Formula	System	Functional	Remark	Smallest distance between two carbon atoms [Å]	Smallest distance between carbon and ruthenium atoms [Å]	Smallest distance between carbon and tungsten atoms [Å]	Smallest distance between two ruthenium atoms [Å]	Smallest distance between ruthenium and tungsten atoms [Å]	Smallest distance between two tungsten atoms [Å]
amorphous Ru30W45C25 (a-Ru30W45C25)	quenched from the melt	PBEsol	a learned potential made the glass	2.39	1.93	1.99	2.49	2.43	2.55